First-principles data

tetragonal GdNSc2Zn (P4/mmm), 7.5 GPa by HSE06 hybrid DFT → mean atomic volume 17.7 Å3/atom